Calculated properties

Calculations on GaAlS3 [Cc] (+1.5% biaxial strain in the (001) plane) with GGA-PBEsol yield a mh* (harmonic average over directions) of 1.300 m_e, an energy difference ΔE with respect to the unstrained lattice of 1.590 meV/atom and an average in-plane normal stress (+ tensile, − compressive) of 0.872 GPa.